Crystal	System	Method	Remark	Energy change from the bare film (per HCl taken up, negative if favorable) [eV]
a free-standing (112) film of 8 cation layers cut from tetragonal (P42/nmc) Hf0.5Zr0.5O2	indexed on a 3.6 × 3.6 × 5.2 Å cell, Hf and Zr in alternate planes, with 1 HCl taken up on each face per 37 Å² cell	r2SCAN+rVV10	not checked against measurements; it may have no barrier to the lower form; rough, as the bare film leaves this phase; only metastable	-2.245